Computed values

We ran r2SCAN meta-GGA on a neutral In vacancy (site 2 of 2) in ScIn2GaO6 [Cm] (30-atom cell) and found that its net spin moment of the cell is 3 μB and its largest spin moment on one atom is 0.724 μB. When an aluminum-for-platinum substitution in PtTa3 [Pm-3n, cubic] (site fraction 1/8) is calculated with r2SCAN+SOC, the density of states within about 0.4 eV of the Fermi level is 0.763 states/eV per atom.